First-principles data

We ran r2SCAN on amorphous W67N33 (remark: a learned potential made the glass; not converged) and found that its Seebeck coefficient at room temperature is -6.4 μV K⁻¹.
We ran r2SCAN on a-Ni7Si3 (remark: a learned potential made the glass; not converged) and found that its Seebeck coefficient at room temperature is 5.2 μV K⁻¹.
When a-Ni-Al-Nb-W (22 at.% Al, 12 at.% Nb and 7 at.% W, balance Ni) is calculated with r2SCAN (remark: a learned potential made the glass; some cells are partly ordered; not converged), the Seebeck coefficient at room temperature is 1.4 μV K⁻¹.
When a-Mo-Ti-Ta (16 at.% Ti and 12 at.% Ta, balance Mo) is calculated with r2SCAN (remark: a learned potential made the glass; some cells are partly ordered; not converged), the Seebeck coefficient at room temperature is 1.3 μV K⁻¹.